Computed values

WC run on orthorhombic MoVSe4 (Cmmm) finished: net magnetic moment = 0.06 μB/atom
HSE06@PBE run on rhombohedral ordered Ga0.5Al0.5As (R3m), lattice parameters set to GaAlP2 values finished: calculated smallest direct gap = 2.192 eV
rigid-ion Morse (force field) run on orthorhombic ordered Ba0.5Sr0.5Zr0.5Ti0.5O3 (Pmmm) finished: volume = 13.5 Å³/atom
PET-OMat-S+D3(BJ) (machine-learned potential) run on spinel CuAl5S8 finished: lowest optical phonon at the zone centre (negative if imaginary) = 122.1 cm⁻¹
SevenNet-l3i5 (machine-learned potential) run on cubic CSiO4 (F-43m) finished: formation energy = -1.70 eV/atom
PET-MAD-S 1.6 (machine-learned potential) run on orthorhombic Hg3SnSe2Te2 (Pmmm) (remark: without LO-TO splitting) finished: highest zone-center phonon frequency = 138 cm-1
PBE+D3(BJ) run on 2H-WSe2, (0001) in-plane biaxial strain of +3.6% (remark: doubtful) finished: mean electronic relative permittivity = 13.59, long-wavelength refractive index (mean over directions) = 3.686; vs lab value: unstrained WSe2 (P63/mmc): refractive index 4.5
PBE run on tetragonal ordered Ta1.5Nb0.5S5 (P4mm), at a pressure of 4 GPa finished: volume = 31.7 Å³/atom